At the r²SCAN level, an O atom (bonded to 3 Ga; 3.14 Å from the defect) at an O vacancy holding one H (charge -1; as H on metal; the missing O was bonded to 3 Ga; nearest metals Ga at 2.1 Å, Ga at 2.2 Å, Ga at 2.3 Å, Ga at 3.1 Å and Ga at 3.7 Å) in amorphous In-Ga-O with In:Ga = 1:5 (remark: not checked against measurements; a learned potential made the glass; metals trap two of the electrons, and in HSE06 such forms are almost never as stable as charge +1; includes a lasting rearrangement of the glass; without the cell's charged background, about 0.2 eV higher per unit of positive charge; with the core hole its sign may differ) shows an O 1s binding energy shift in the initial-state approximation, relative to the O mean in the pristine film of -0.14 eV and an O 1s binding energy shift without final-state effects, relative to the same atom in the absence of the defect of -0.13 eV. According to r²SCAN, an O atom (of a hydroxyl; neighbours In at 2.19 Å (which has 6 O), In at 2.21 Å (6 O), In at 2.26 Å (6 O); H at 1.021 Å; 1.02 Å from the defect) at interstitial H (charge +1; as a hydroxyl; nearest metals Ga at 2.5 Å, Ga at 2.6 Å, In at 2.6 Å, In at 2.7 Å and In at 2.7 Å) in amorphous InGaZnO4 (cooled at 3 K/ps) (remark: not checked against measurements; a learned potential made the glass; without the cell's charged background, about 0.2 eV higher per unit of positive charge; with the core hole its sign may differ) has an O 1s binding energy shift in the initial-state approximation, relative to the O mean in the pristine film of 0.39 eV and an O 1s binding energy shift without final-state effects, relative to the same atom in the absence of the defect of 1.10 eV. According to r²SCAN, an O atom (bonded to 1 In and 2 Ga; to 2 In and 2 Ga without the defect; 3.32 Å from the defect) at an O vacancy (charge +2; the missing O was bonded to 2 In, 1 Ga and 1 Zn; nearest metals Zn at 1.9 Å, Ga at 2.0 Å, In at 2.4 Å, In at 2.6 Å and Ga at 3.3 Å) in amorphous 2:1:2 indium-gallium-zinc oxide (remark: not checked against measurements; a learned potential made the glass; without the cell's charged background, about 0.2 eV higher per unit of positive charge; with the core hole its sign may differ) has an O 1s binding energy shift in the initial-state approximation, relative to the O mean in the pristine film of 0.00 eV and an O 1s binding energy shift without final-state effects, relative to the same atom in the absence of the defect of -0.11 eV. At the r²SCAN level, an O atom (bonded to 3 Ga; 3.95 Å from the defect) at interstitial H (charge -1; as a hydroxyl; nearest metals Ga at 2.3 Å, Ga at 2.4 Å, Ga at 2.5 Å, In at 2.5 Å and In at 2.8 Å) in amorphous 2:3:1 indium-gallium-zinc oxide (remark: not checked against measurements; a learned potential made the glass; it may ionize in a larger cell; metals trap two of the electrons, and in HSE06 such forms are almost never as stable as charge +1; without the cell's charged background, about 0.2 eV higher per unit of positive charge; with the core hole its sign may differ) shows an O 1s binding energy shift in the initial-state approximation, relative to the O mean in the pristine film of -0.53 eV and an O 1s binding energy shift without final-state effects, relative to the same atom in the absence of the defect of 0.20 eV. According to r²SCAN, an O atom (bonded to 3 In; 2.97 Å from the defect) at interstitial H (charge -1; as a hydroxyl; nearest metals Zn at 2.3 Å, In at 2.6 Å, In at 2.8 Å, Zn at 2.9 Å and In at 2.9 Å) in amorphous 5:1:6 indium-gallium-zinc oxide (remark: not checked against measurements; a learned potential made the glass; it may ionize in a larger cell; metals trap two of the electrons, and in HSE06 such forms are almost never as stable as charge +1; without the cell's charged background, about 0.2 eV higher per unit of positive charge; with the core hole its sign may differ) has an O 1s binding energy shift in the initial-state approximation, relative to the O mean in the pristine film of 0.02 eV and an O 1s binding energy shift without final-state effects, relative to the same atom in the absence of the defect of 0.03 eV. According to r²SCAN, an O atom (bonded to 1 In, 1 Ga and 2 Zn; 3.36 Å from the defect) at an O vacancy holding one H (charge -1; as H on metal; the missing O was bonded to 1 In and 2 Ga; nearest metals Ga at 1.8 Å, Ga at 2.0 Å, Ga at 2.8 Å, In at 3.0 Å and Zn at 3.3 Å) in amorphous 1:3:2 indium-gallium-zinc oxide (remark: not checked against measurements; a learned potential made the glass; metals trap two of the electrons, and in HSE06 such forms are almost never as stable as charge +1; includes a lasting rearrangement of the glass; without the cell's charged background, about 0.2 eV higher per unit of positive charge; with the core hole its sign may differ) has an O 1s binding energy shift in the initial-state approximation, relative to the O mean in the pristine film of 0.61 eV and an O 1s binding energy shift without final-state effects, relative to the same atom in the absence of the defect of -0.07 eV. At the r²SCAN level, an O atom (bonded to 4 In; 2.92 Å from the defect) (the lower in shift of 2 such) at an O vacancy holding two H (charge +2; as one H on metal and a hydroxyl; the missing O was bonded to 4 In; nearest metals In at 2.1 Å, In at 2.2 Å, In at 2.3 Å, In at 2.3 Å and In at 3.4 Å) in amorphous 10:1:1 indium-gallium-zinc oxide (remark: not checked against measurements; a learned potential made the glass; without the cell's charged background, about 0.2 eV higher per unit of positive charge; with the core hole its sign may differ) shows an O 1s binding energy shift in the initial-state approximation, relative to the O mean in the pristine film of 0.39 eV and an O 1s binding energy shift without final-state effects, relative to the same atom in the absence of the defect of 0.20 eV. According to r²SCAN, an O atom (bonded to 2 In and 1 Ga; 3.07 Å from the defect) at interstitial H (charge -1; as H on metal; nearest metals In at 1.8 Å, Ga at 2.7 Å, In at 2.8 Å, Ga at 2.9 Å and Ga at 3.1 Å) in amorphous In-Ga-O with In:Ga = 1:1 (remark: not checked against measurements; a learned potential made the glass; usually not the lowest form at this charge; without the cell's charged background, about 0.2 eV higher per unit of positive charge; with the core hole its sign may differ) has an O 1s binding energy shift in the initial-state approximation, relative to the O mean in the pristine film of -0.84 eV and an O 1s binding energy shift without final-state effects, relative to the same atom in the absence of the defect of -0.11 eV. At the r²SCAN level, an O atom (bonded to 2 In and 2 Zn; 2.73 Å from the defect) at an O vacancy holding two H (charge +2; as one H on metal and a hydroxyl; the missing O was bonded to 1 In, 1 Ga and 2 Zn; nearest metals In at 2.0 Å, Zn at 2.2 Å, Zn at 2.4 Å, Ga at 2.6 Å and Zn at 3.5 Å) in amorphous In-Ga-Zn oxide (In:Ga:Zn = 1:1:2) (remark: not checked against measurements; a learned potential made the glass; includes a lasting rearrangement of the glass; without the cell's charged background, about 0.2 eV higher per unit of positive charge; with the core hole its sign may differ) shows an O 1s binding energy shift in the initial-state approximation, relative to the O mean in the pristine film of 0.25 eV and an O 1s binding energy shift without final-state effects, relative to the same atom in the absence of the defect of 0.01 eV. According to r²SCAN, an O atom (bonded to 3 In; 3.44 Å from the defect) at an O vacancy (charge +2; the missing O was bonded to 3 In and 1 Zn; nearest metals Zn at 2.1 Å, In at 2.2 Å, In at 2.5 Å, In at 2.7 Å and Zn at 3.4 Å) in amorphous In-Zn oxide (In:Zn = 1:1) (remark: not checked against measurements; a learned potential made the glass; without the cell's charged background, about 0.2 eV higher per unit of positive charge; with the core hole its sign may differ) has an O 1s binding energy shift in the initial-state approximation, relative to the O mean in the pristine film of 0.04 eV and an O 1s binding energy shift without final-state effects, relative to the same atom in the absence of the defect of 0.48 eV. According to r²SCAN, an O atom (bonded to 3 In and 1 Zn; 3.44 Å from the defect) at interstitial H (charge -1; as H on metal; nearest metals In at 1.7 Å, In at 2.1 Å, In at 3.1 Å, In at 3.5 Å and Ga at 4.0 Å) in amorphous 3:1:1 indium-gallium-zinc oxide (remark: not checked against measurements; a learned potential made the glass; usually not the lowest form at this charge; includes a lasting rearrangement of the glass; without the cell's charged background, about 0.2 eV higher per unit of positive charge; with the core hole its sign may differ) has an O 1s binding energy shift in the initial-state approximation, relative to the O mean in the pristine film of -0.02 eV and an O 1s binding energy shift without final-state effects, relative to the same atom in the absence of the defect of 0.07 eV. According to r²SCAN, an O atom (bonded to 2 In and 2 Zn; 3.22 Å from the defect) at interstitial H (charge -1; as a hydroxyl; nearest metals Zn at 2.5 Å, Zn at 2.5 Å, Zn at 2.7 Å, In at 2.9 Å and Zn at 3.1 Å) in amorphous In-Zn-O with In:Zn = 1:2 (remark: not checked against measurements; a learned potential made the glass; it may ionize in a larger cell; metals trap two of the electrons, and in HSE06 such forms are almost never as stable as charge +1; includes a lasting rearrangement of the glass; without the cell's charged background, about 0.2 eV higher per unit of positive charge; with the core hole its sign may differ) has an O 1s binding energy shift in the initial-state approximation, relative to the O mean in the pristine film of -0.34 eV and an O 1s binding energy shift without final-state effects, relative to the same atom in the absence of the defect of -0.06 eV. According to r²SCAN, an O atom (bonded to 2 In and 2 Ga; 3.08 Å from the defect) at an O vacancy holding one H (charge -1; as H on metal; the missing O was bonded to 1 In, 1 Ga and 1 Zn; nearest metals Zn at 1.8 Å, In at 1.8 Å, In at 2.8 Å, In at 2.9 Å and Ga at 3.1 Å) in amorphous 4:2:3 indium-gallium-zinc oxide (remark: not checked against measurements; a learned potential made the glass; metals trap two of the electrons, and in HSE06 such forms are almost never as stable as charge +1; without the cell's charged background, about 0.2 eV higher per unit of positive charge; with the core hole its sign may differ) has an O 1s binding energy shift in the initial-state approximation, relative to the O mean in the pristine film of 0.68 eV and an O 1s binding energy shift without final-state effects, relative to the same atom in the absence of the defect of 0.12 eV. According to r²SCAN, an O atom (neighbours Zn at 1.90 Å (which has 4 O), Zn at 1.92 Å (4 O), Zn at 1.93 Å (4 O), In at 2.25 Å (5 O); 2.66 Å from the defect) at interstitial H (charge -1; as H on metal; nearest metals In at 1.8 Å, Ga at 2.2 Å, Zn at 2.3 Å, In at 3.1 Å and In at 3.3 Å) in amorphous In-Ga-Zn oxide (In:Ga:Zn = 3:1:2) (remark: not checked against measurements; a learned potential made the glass; usually not the lowest form at this charge; without the cell's charged background, about 0.2 eV higher per unit of positive charge; with the core hole its sign may differ) has an O 1s binding energy shift in the initial-state approximation, relative to the O mean in the pristine film of -0.36 eV and an O 1s binding energy shift without final-state effects, relative to the same atom in the absence of the defect of -0.67 eV. According to r²SCAN, an O atom (bonded to 3 In and 1 Ga; 3.38 Å from the defect) at an O vacancy holding two H (charge 0; as two H on metals; the missing O was bonded to 3 In and 1 Zn; nearest metals In at 2.1 Å, In at 2.1 Å, In at 2.1 Å, In at 3.3 Å and In at 3.8 Å) in amorphous In-Ga-Zn oxide (In:Ga:Zn = 4:1:1) (remark: not checked against measurements; a learned potential made the glass; includes a lasting rearrangement of the glass; with the core hole its sign may differ) has an O 1s binding energy shift in the initial-state approximation, relative to the O mean in the pristine film of -0.12 eV and an O 1s binding energy shift without final-state effects, relative to the same atom in the absence of the defect of -0.05 eV. At the r²SCAN level, an O atom (bonded to 3 In; 3.21 Å from the defect) at an O vacancy (charge +2; the missing O was bonded to 4 In; nearest metals In at 2.2 Å, In at 2.5 Å, In at 2.9 Å, In at 3.0 Å and In at 3.6 Å) in amorphous form of In2O3 (remark: not checked against measurements; a learned potential made the glass; without the cell's charged background, about 0.2 eV higher per unit of positive charge; with the core hole its sign may differ) shows an O 1s binding energy shift in the initial-state approximation, relative to the O mean in the pristine film of 0.40 eV and an O 1s binding energy shift without final-state effects, relative to the same atom in the absence of the defect of 0.27 eV.